Calculated properties

Cu3Pt4 [R3, no. 146]
functional: rMS-RPBEl
DOS within ~0.2 eV of E_F: 0.804 states/eV per atom

Al2LuSi2 [P-3m1, no. 164]
functional: r2SCAN+SOC
DOS within ~0.2 eV of E_F: 0.282 states/eV per atom

NbTiSe4 [P2/m, no. 10], +2% biaxial strain in (001), no Poisson relaxation
functional: HSE06+D3(BJ)
DOS within ~0.2 eV of E_F: 0.354 states/eV per atom
elastic strain energy: 8.045 meV atom⁻¹
average in-plane stress (tensile positive): 3.172 GPa

AlCuBaSi2 [I-4m2, no. 119]
functional: HSE12s
DOS within ~0.2 eV of E_F: 0.171 states/eV per atom